Simulation summary

We ran mBEEF on the (11-20) surface of Ca2NiCu (R3m) (8.1 Å film) (remark: doubtful: it includes the strain energy of another functional's geometry) and found that its surface formation energy is 0.83 J/m2. When the (100) surface of YRh2Zn4 (P4_2/mnm) (d_slab = 3.7 Å) is calculated with optB88-vdW (remark: doubtful: it includes the strain energy of another functional's geometry), the surface formation energy is 1.39 J/m2.